Compound & Case & Functional & Remark & Result \\
\hline
amorphous SiO2 on amorphous InGaZnO4 & Zn atom (bonded to 4 O at 1.90 to 2.05 Å; 2.4 Å from the defect's centre; 3.8 Å into the amorphous InGaZnO4 from the interface) at interstitial H (charge +1; 6.0 Å into the amorphous InGaZnO4 from the interface) in a stack & hybrid DFT (HSE06) & one small model of the interface & intrinsic-atomic-orbital (IAO) charge of Zn (ground state) 1.50 e \\
interstitial H in a stack of amorphous HfO2 and amorphous SiO2 between TiN(001) electrodes with 1.7 more O per nm² & 10.4 Å from the electrode's outer plane at interface 2 (with the amorphous SiO2) and 0.5 Å from the boundary between the oxides, in the amorphous SiO2, 8.6×10¹³ per cm² & DFT (r2SCAN) & one site in one model; includes a wider rearrangement of the stack; only one void was searched; not checked against measurements & formation energy at the electrode's Fermi level (against H2 molecules) 0.35 eV \\
Ir(111) (clean surface) & C atom (in C2H6N; bonded to 3 H and N; one of 2 alike) of reacted ZrCp(NMe2)3 (split into C9H17N2Zr (on Ir) and C2H6N (on Ir)), 0.98 nm⁻² coverage & PBEsol ΔSCF on r2SCAN+rVV10 geometries & not checked against measurements; other products may be lower & core-level C 1s binding-energy shift (relative to C bonded to 3 H and N in gaseous ZrCp(NMe2)3, after adding the adsorbate-free surface's work function) 0.04 eV \\
amorphous indium zinc oxide with an atomic In:Zn ratio of 1:2 & O atom (bonded to 4 Zn at 1.94 to 2.02 Å), undefected host, quenched structure no. 2 & r2SCAN with semicore states & such values missed their lab check; a learned potential made the glass & quadrupole coupling C_Q of ¹⁷O 2.81 MHz \\
formation of SiF4 and SiH3(NHSiH3) from HF and SiF3(N(SiH3)2) in an aqueous medium & 1 molar in pure water, molecules treated as undissociated, explicit solvent omitted & ωB97M-V/SMD//B3LYP-D4 & checked against only a few measurements; the continuum hydrates HF too weakly & Gibbs energy of reaction at 25 °C -50.0 kJ/mol; electronic energy of reaction -40.1 kJ/mol \\
gaseous As(SH)3⁺ & doublet, cation of: tris(sulfanyl)arsine & ωB97X-D3(BJ) & - & Hirshfeld charge on the As atom 0.38 e; Hirshfeld charge on each sulfanyl ligand 0.21 e; Hirshfeld spin population on the As atom 0.40; Hirshfeld spin population on each sulfanyl ligand 0.20 \\
Rh–Re pair (neutral atoms, isolated) & lowest-energy state found, separate α and β spatial orbitals & scalar-relativistic r2SCAN & - & net number of unpaired spins (1.6 Å apart) 2; net number of unpaired spins (1.8 Å apart) 4 \\
α-Al2O3 (0001), clean surface & reaction Al* + TaCl5(g) → [1 Ta in Al's place, with 2 Cl adsorbed]* + AlCl3(g) at a top Al atom (originally bonded to 3 O), 1.37 nm² supercell & ωB97M-V//r2SCAN+rVV10 & not checked against measurements & reaction energy of the conversion -2.29 eV \\